The (110) surface of LaZrTe3 [C2/m] (7.8 Å film) was studied in N12, where its work function equals 4.2 eV.

In the lab, InTe (tetragonal, I4/mcm) shows an electron mass of 0.09 m_e. rhombohedral indium monotelluride (InTe) [No. 166] was studied in r2SCAN+D3(BJ) (remark: doubtful), where its mean electron mass equals 0.26 m_e.